Simulation summary

ordered MgTe<sub>0.25</sub>S<sub>0.75</sub> [Cm] by LAK → mixing energy relative to MgTe and MgS in the P63mc structure 61.70 meV/atom